First-principles data

crystal	symmetry	functional	phonon frequency with the largest IR intensity [1/cm]	IR intensity of the strongest mode [km/mol per formula unit]	summed intensity of all IR-active modes per unit volume [km/mol per Å³]	relative contribution of the strongest band to the total infrared intensity [%]	highest Γ-point phonon frequency without LO–TO splitting [1/cm]
monoclinic Na$_3$YB$_2$O$_6$	P2$_1$/c	r2SCAN	1232	2957	62.89	33	1387
half-Heusler MgLiSb	F$\bar{4}$3m	PBEsol	218	849	13.87	85	276
triclinic PbGeBr$_2$Cl$_2$	P1	r2SCAN+rVV10	252	156	6.79	13	252